N12 run on MnFeGa in Pnma finished: mean density of states in a window of roughly ±0.4 eV centred on E_F = 0.769 states/eV per atom, spin polarization near E_F = -6.16 %, largest atomic spin magnetic moment = 2.754 μ_B
r2SCAN run on Au₂V in No. 63, -3% strain applied along the [100] axis finished: mean density of states in a window of roughly ±0.4 eV centred on E_F = 0.649 states/eV per atom, largest atomic spin magnetic moment = 2.122 μ_B
HSE06 run on ordered Zr₀.₅Ti₀.₅N in No. 5 finished: mean density of states in a window of roughly ±0.4 eV centred on E_F = 0.333 states/eV per atom
LDA (VWN) run on Nb₂ReS₈Ta in No. 187 finished: mean density of states in a window of roughly ±0.4 eV centred on E_F = 0.638 states/eV per atom